Simulation summary

Q: What does r²SCAN+U give for Li4NiO6Ta in No. 5?
A: The abs(m_spin) on Ni (SOC) is 0.98 Bohr magnetons.

Q: What does r²SCAN give for F6InLiSr in No. 149?
A: The in-plane electron effective mass m*ab is 0.64 m_e and the effective mass of electrons along the crystallographic c axis is 0.65 m_e.

Q: What does r²SCAN give for Cu2RuTi3 in No. 123?
A: The Im ε_inter at ħω = 0.5 eV is 52, the Im ε_inter at ħω = 0.75 eV is 34, the Im ε_inter at ħω = 1 eV is 29, the Im ε_inter at ħω = 1.25 eV is 25, the Im ε_inter at ħω = 1.5 eV is 26 and the Im ε_inter at ħω = 2 eV is 18.

Q: What does r²SCAN+rVV10 give for Bi4SeY5 in No. 87?
A: The Im ε_inter at ħω = 3 eV is 11 and the Im ε_inter at ħω = 5 eV is 9.1.